Computed values

At the DFT-r2SCAN level, tetragonal Pt₂Pd₃Rh in P4/mmm shows an electric field gradient (EFG) Vzz at rhodium nuclei of -2.17 ×10²¹ V/m² and an EFG asymmetry parameter η at the Rh site of 0.00.